Q: What does r²SCAN give for the (11-20) surface of In5P2As3 (space group R3m) (8.5 Å film)?
A: The electron affinity is 3.89 eV.

Task: estimate the PBE+D3(BJ) result for a sheet of MoSTe (space group R3m) (2 layers) (remark: doubtful).
Answer: electron affinity 3.28 eV

Q: What does r²SCAN give for a (0001)-oriented Ni2O3 surface (space group R-3c) (8.8 Å thin film)?
A: The electron affinity is 4.88 eV.

Q: What does r²SCAN give for the (010) face of sinoite (Si2N2O) (8.3 Å thin film)?
A: The electron affinity is 3.18 eV.

Q: What does HSE give for a (001)-oriented rutile TiO2 surface (14.6 Å thin film)?
A: The electron affinity is 3.11 eV.
Experimentally, TiO2 (rutile, P42/mnm) has an electron affinity of 3.9 eV (approximate).

Task: estimate the GGA-PBE result for a (11-20)-oriented GeSi2C2Sn surface (space group P3m1) (5.3 Å thin film).
Answer: electron affinity 4.42 eV

Q: What does PBE+D3(BJ) give for a sheet of In2SeS (space group R3m) (3 layers) (remark: doubtful)?
A: The electron affinity is 5.04 eV.

Task: estimate the SCAN result for a (0001)-oriented beta-Si3N4 surface (space group P63/m) (7.3 Å thin film).
Answer: electron affinity 3.74 eV
Experimentally, Si3N4 (amorphous) has an electron affinity of 2.1 eV.

Task: estimate the vdW-DF-cx result for a sheet of PtPdTe2Se2 (space group Pm) (1 layer) (remark: doubtful).
Answer: electron affinity 5.13 eV

Task: estimate the HSE result for a freestanding sheet of SbGaSe2Te (remark: doubtful).
Answer: electron affinity 4.16 eV

Q: What does PBEsol+D3(BJ) give for a (11-20)-oriented HgZnSeTe surface (space group P3m1) (12.9 Å thin film)?
A: The electron affinity is 4.62 eV.

Q: What does PBEsol+D3(BJ) give for a freestanding sheet of paraguanajuatite (Bi2Se3) (number of layers: 2)?
A: The electron affinity is 5.08 eV.